Ba2FeNbO6 (space group P4/mmm) by LDA => net moment 0.4 μB per atom
ordered Sn0.625Si0.375 (space group Cm) by HSE => theoretical smallest direct gap 0.171 eV
ZnInGe (space group F-43m) by GGA-PBE => energy of formation 0.2 eV per atom
orthorhombic PdGe, (010)-plane biaxial strain: +2% by revTPSS => density of states within about 0.2 eV of the Fermi level 0.297 states/eV per atom
BaFeBO4 (space group Cccm) by PBE+U => largest spin moment on one atom 4.180 μB
Ca4VMn2O10 (space group I4/mmm) by r²SCAN => theoretical gap between filled and empty bands at the mesh's k-points, which can be wider than the band gap (0 if under 0.1 eV) 0.00 eV
Ti2HfCN2 (space group P3m1) by GGA-PBEsol => density of states within about 0.2 eV of the Fermi level 0.353 states/eV per atom
H (space group I4/mmm), +1.2% axial strain in the [001] direction by rev-vdW-DF2 => energy relative to the unstrained cell -0.021 meV/atom, uniaxial stress, positive in tension 0.018 GPa
ordered Cs0.75Rb0.25F (space group Cmmm) by GGA-PBE => lowest optical phonon at the zone centre (negative if imaginary) 41.85 cm⁻¹
ordered Ba0.5Sr0.5PbO3 (space group Pmma), Pmma-ordered, unlike-pair fraction 67% by LDA => volume 15 Å³ per atom
HfSiC2 (space group P3m1), uniaxial ε_[0001] = +2%, ε⊥ = 0 by r²SCAN => hole mass (harmonic mean over directions) 0.807 m_e, energy relative to the unstrained cell 4.098 meV/atom, uniaxial stress, positive in tension 5.255 GPa
W4S5Se3 (space group Pm), +1% biaxial strain in the (001) plane, other dimensions held by HSE06@PBE => theoretical smallest direct gap 1.547 eV
B3 ZnO by PBE+D3(BJ) => theoretical band gap 0.7 eV [observed: band gap 3.27 eV (zinc blende)]
Mg5Co9As7 (space group P-6), lattice fixed to that of Mg5Co9P7 by RPBE => density of states within about 0.4 eV of the Fermi level 0.627 states/eV per atom
rock-salt BaTe (space group Fm-3m) by HSE06@PBE => theoretical band gap 2.3 eV
CoAg2Al3 (space group P3m1), spins alternating (10-10) planes by BLYP => density of states within about 0.4 eV of the Fermi level 0.582 states/eV per atom, largest spin moment on one atom 0.001 μB
Zn3TlPAs2 (space group P-6m2), (0001)-plane biaxial strain: +1% by r²SCAN => strain normal to the (0001) plane -1.020 %
ordered CdSe0.5Te0.5 (space group P-4m2) by Stillinger-Weber (force field) => volume 31 Å³ per atom
ordered ZnS0.25Se0.75 (space group R3m) by PET-OMat-S (machine-learned potential) => volume 23 Å³ per atom
Hf2Ta3N5 (space group R-3m), on the lattice of Hf2W3N5 by RPBE => density of states within about 0.2 eV of the Fermi level 0.355 states/eV per atom
ordered W0.5Mo0.5Te2 (space group P-6m2) by r2SCAN+rVV10 (remark: doubtful: it includes the strain energy of another functional's geometry) => energy relative to the P-3m1 order 0.030 meV/atom
ordered Ba0.5Sr0.5HfO3 (space group P4/mmm), P4/mmm-ordered, unlike-pair fraction 67% by HSE06@PBE => theoretical band gap 5.4 eV
BaWSb2 (space group I4/mmm), lattice fixed to that of BaCrSb2 by GGA-PBEsol (remark: doubtful) => density of states within about 0.2 eV of the Fermi level 0.437 states/eV per atom
La2PtZn (space group P4/mmm) by SCAN => density of states within about 0.2 eV of the Fermi level 0.739 states/eV per atom, mean Fermi velocity 4.568 10⁵ m/s